First-principles data

stage-2 C12Li was studied in PET-OMat-S (machine-learned potential) (remark: doubtful: it includes the strain energy of another functional's geometry), where its formation energy equals -0.14 eV/atom.

Within DFT (r2SCAN), the point defect Ni_Pd (site 1 of 3) in Pt-Pd-Ag compound PtPd5Ag4 (space group P4/mmm, #123) (substitution level 1/20) is found to have a maximum local spin moment of 0.958 Bohr magnetons.

The point defect Se_As in AsLa2Sb (space group R-3m, #166) (substitution level 1/7) was studied in DFT (r2SCAN), where its cell length a equals 4.498 Å, its c-axis lattice parameter equals 22.13 Å, its mean dopant–neighbour distance over the 6 closest atoms equals 3.176 Å and its per-atom volume change ΔV/V_0 equals -0.262 %.

The neutral point defect V_Te (site 2 of 5) in MgHg4Te5 (magnesium mercury telluride) (space group Cm, #8) (30-atom simulation cell) was studied in DFT (r2SCAN), where its average outward relaxation of the first-neighbor shell around the defect equals -0.206 Å and its maximum change in position of a host atom equals 2.551 Å.

Within r²SCAN+D3(BJ), the neutral point defect V_Bi (site 3 of 3) in Bi3SbSc2Te9 (space group P1, #1) (30-atom supercell, elemental reference states) is found to have a formation energy E_f of 2.46 eV.

Within r²SCAN+SOC, the (10-10) face of La-Pd-Al compound La2PdAl6 (space group P-3m1, #164) (15.7 Å thick film) is found to have a workfunction of 3.05 eV.

A thin film exposing the (100) face of HfTi2O (hafnium titanium oxide) (≈9-Å-thick layer with the outermost Ti substituted by Mo, indices in the ordered crystal's lattice basis) was studied in hybrid DFT (HSE06), where its calculated band gap equals 0.00 eV.

Within PET-OMAD-S (machine-learned potential), BaGe2PdSi (space group Fmm2, #42) is found to have a volume of 20.5 Å^3/atom.

Within DFT (PBEsol), the neutral point defect V_Pt in Mg-W-Pt compound MgWPt2 (space group P4/mmm, #123) (32-atom supercell, elemental reference states) is found to have a formation energy E_f of 3.05 eV.

The point defect Ba_K in KNaLi2S2 (potassium sodium lithium sulfide) (space group P4mm, #99) (substitution level 1/4) was studied in AM05 (remark: doubtful: it includes the strain energy of another functional's geometry), where its substitution energy equals 0.32 eV.

Within DFT (r2SCAN), AlMnPS6Y3 (space group P1, #1) (pair arrangement: intermediate) (remark: not the ground state) is found to have a cell length a of 6.208 Å, a lattice constant b of 9.673 Å, a c-axis lattice parameter of 9.607 Å and a shortest P···P pair distance d_min of 4.085 Å.

Within DFT (PBEsol), the neutral point defect V_Al (site 3 of 5) in Al5As4Ga3P4 (space group R3m, #160) (48-atom simulation cell) (remark: doubtful: the moment doesn't fit the electron count, so bands are partly filled on this k-mesh) is found to have a net spin magnetization integrated over the cell of 1.358 Bohr magnetons and a maximum local spin moment of 0.198 Bohr magnetons.